Calculated properties

At the r²SCAN+U level, HgNiPt3O8 in R-3m shows a density of 9.43 g/cm^3 and a formation energy ΔEcp relative to the most competing phases of 69 meV atom⁻¹.
According to r²SCAN+rVV10, InSe in P3̄m1 has a density of 5.46 g/cm^3, a formation energy ΔEcp relative to the most competing phases of -38 meV atom⁻¹ and a cohesive energy Ec of 3.31 eV atom⁻¹. Experimentally, InSe (phase not stated) has a density of 5.55 g/cm³.
According to r²SCAN, Y₂GaSi in P2₁/m has a density of 5.02 g/cm^3, a formation energy ΔEcp relative to the most competing phases of -16 meV atom⁻¹, a cohesive energy Ec of 4.79 eV atom⁻¹ and a N(EF) of 0.37 per eV per atom.
At the r²SCAN level, cubic pyrochlore Tm₂Ge₂O₇ shows a density of 8.36 g/cm^3 and a formation energy ΔEcp relative to the most competing phases of -58 meV atom⁻¹.
According to r²SCAN+rVV10, KLaS₂ in R3̄m has a density of 3.51 g/cm^3, a formation energy ΔEcp relative to the most competing phases of -108 meV atom⁻¹ and a cohesive energy Ec of 5.03 eV atom⁻¹.
At the r²SCAN level, ScNiB₃ in Cmcm shows a density of 4.94 g/cm^3, a formation energy ΔEcp relative to the most competing phases of 65 meV atom⁻¹, a cohesive energy Ec of 6.03 eV atom⁻¹ and a N(EF) of 0.19 per eV per atom.
According to HSEsol, Zn₁₆PbGe₁₅Sb₃₁I in P1 has a density of 5.71 g/cm^3.
According to r²SCAN, Ba(O₂)₂ in P4₂/mnm has a density of 4.00 g/cm^3, a formation energy ΔEcp relative to the most competing phases of 93 meV atom⁻¹ and a cohesive energy Ec of 3.85 eV atom⁻¹.
According to r²SCAN, T12-Si has a density of 2.24 g/cm^3, a formation energy ΔEcp relative to the most competing phases of 58 meV atom⁻¹ and a cohesive energy Ec of 4.61 eV atom⁻¹. Experiment gives Si (Fd-3m) a cohesive energy of 455.6 kJ/mol (298 K). Experiment gives Si (phase not stated) a density of 2.33 g/cm³ (p+ diffused layer).
According to r²SCAN, PbCdTeO₆ in P3̄1c has a density of 7.48 g/cm^3 and a cohesive energy Ec of 3.69 eV atom⁻¹.
According to r²SCAN, ZrRuB in P6̄2m has a density of 8.47 g/cm^3, a formation energy ΔEcp relative to the most competing phases of 56 meV atom⁻¹, a cohesive energy Ec of 6.81 eV atom⁻¹ and a N(EF) of 0.28 per eV per atom.
According to r²SCAN, Zr₃Ti₃Pb₂B in P6̄2m has a density of 8.02 g/cm^3, a formation energy ΔEcp relative to the most competing phases of 10 meV atom⁻¹, a cohesive energy Ec of 5.19 eV atom⁻¹ and a N(EF) of 0.35 per eV per atom.
At the rev-vdW-DF2 level, BaSrAs in R-3m shows a density of 3.55 g/cm^3, a formation energy ΔEcp relative to the most competing phases of 97 meV atom⁻¹ and a N(EF) of 0.61 per eV per atom.
At the r²SCAN level, SiC in Pa3̄ shows a density of 3.34 g/cm^3, a formation energy ΔEcp relative to the most competing phases of 509 meV atom⁻¹ and a cohesive energy Ec of 5.93 eV atom⁻¹. Measurements on SiC (hexagonal, P63mc) find a density of 3211 kg/m³ (298 K). Measurements on SiC (phase not stated) find a cohesive energy of 283 kcal/mol (heat of vaporization).
At the r²SCAN+rVV10 level, Ba4Sr12LaAsS16 in I4/mmm (no spin) shows a density of 3.95 g/cm^3 and a cohesive energy Ec of 5.02 eV atom⁻¹.
At the r²SCAN level, Nd₂Ge₂O₇ in Fd3̄m shows a density of 6.90 g/cm^3 and a formation energy ΔEcp relative to the most competing phases of 75 meV atom⁻¹. In the lab, Nd2Ge2O7 (phase not stated) shows a density of 6.16 g/cm³.
At the r²SCAN level, rocksalt ScN shows a density of 4.30 g/cm^3, a formation energy ΔEcp relative to the most competing phases of -280 meV atom⁻¹ and a cohesive energy Ec of 6.59 eV atom⁻¹. As measured, it has a density of 4.298 g/cm³ (X-ray) and a cohesive energy of 6.7 eV per atom (rock-salt).
According to r²SCAN, Mn2FeRh4Sn in Pmmn has a density of 9.95 g/cm^3, a formation energy ΔEcp relative to the most competing phases of 0 meV atom⁻¹, a cohesive energy Ec of 5.00 eV atom⁻¹ and a N(EF) of 0.10 per eV per atom.
According to r²SCAN, CuInGaO4 in P21/m has a density of 6.42 g/cm^3, a formation energy ΔEcp relative to the most competing phases of 28 meV atom⁻¹ and a cohesive energy Ec of 4.53 eV atom⁻¹.
According to r²SCAN+U, Al3VO6 in Pc has a density of 4.23 g/cm^3 and a formation energy ΔEcp relative to the most competing phases of 34 meV atom⁻¹.
At the r²SCAN+rVV10 level, Cs₂Ge₂O₃ in I2₁3 shows a density of 4.91 g/cm^3, a formation energy ΔEcp relative to the most competing phases of 56 meV atom⁻¹ and a cohesive energy Ec of 4.22 eV atom⁻¹.
At the r²SCAN+U level, Mn2O3 in P-31c shows a density of 5.09 g/cm^3. Experimentally, Mn2O3 (bixbyite, Tl2O3 type, Ia-3) has a density of 5.032 g/cm³ (298 K, X-ray density).
According to r²SCAN, InMo₃Te₃ in P6₃/m has a density of 7.10 g/cm^3, a formation energy ΔEcp relative to the most competing phases of -4 meV atom⁻¹ and a cohesive energy Ec of 4.02 eV atom⁻¹.
At the r²SCAN level, LuUO₄ in R3̄m shows a density of 10.59 g/cm^3 and a cohesive energy Ec of 7.26 eV atom⁻¹.
According to r²SCAN, Be₂₀PoS₁₉ in I4̄ has a density of 2.78 g/cm^3, a formation energy ΔEcp relative to the most competing phases of 30 meV atom⁻¹ and a cohesive energy Ec of 4.49 eV atom⁻¹.
According to r²SCAN, RbScSnO₄ in Pm has a density of 4.44 g/cm^3 and a formation energy ΔEcp relative to the most competing phases of 39 meV atom⁻¹.
At the r²SCAN level, CsBiO₂ in Pbcm shows a density of 6.04 g/cm^3, a formation energy ΔEcp relative to the most competing phases of 38 meV atom⁻¹ and a cohesive energy Ec of 3.58 eV atom⁻¹.
According to r²SCAN+rVV10, K₄AgAsSe in R3m has a density of 2.80 g/cm^3, a formation energy ΔEcp relative to the most competing phases of 107 meV atom⁻¹ and a cohesive energy Ec of 2.53 eV atom⁻¹.
At the r²SCAN level, NaBaH3 in Pnma shows a density of 3.35 g/cm^3, a formation energy ΔEcp relative to the most competing phases of 23 meV atom⁻¹ and a cohesive energy Ec of 2.50 eV atom⁻¹.
At the GGA-PBEsol level, NiPt₃Sn₄ in P3̄m1 shows a density of 12.10 g/cm^3, a formation energy ΔEcp relative to the most competing phases of -1 meV atom⁻¹ and a N(EF) of 0.40 per eV per atom.
At the r²SCAN+rVV10 level, Pt₂Sb₃Te in P2₁ shows a density of 10.55 g/cm^3, a formation energy ΔEcp relative to the most competing phases of 28 meV atom⁻¹, a cohesive energy Ec of 4.33 eV atom⁻¹ and a N(EF) of 0.39 per eV per atom.
According to r²SCAN, CoRuAlSi in P2₁ has a density of 7.20 g/cm^3, a formation energy ΔEcp relative to the most competing phases of 128 meV atom⁻¹, a cohesive energy Ec of 5.33 eV atom⁻¹ and a N(EF) of 0.34 per eV per atom.